First-principles data

Formula & Space group & Case & Method & Arithmetic mean of the Voigt and Reuss shear moduli [GPa] & Modulus of elasticity (Hill average) [GPa] & Elastic stiffness coefficient c$_{11}$ [GPa] & Elastic stiffness coefficient c$_{12}$ [GPa] & Elastic stiffness coefficient c$_{13}$ [GPa] & Elastic stiffness coefficient c$_{33}$ [GPa] \\
\hline
In$_2$BiAs & P$\bar{4}$m2, tetragonal & on the lattice of In2BiSb & r2SCAN & 18.90 & 45.75 & 53.96 & 8.14 & 17.01 & 44.85 \\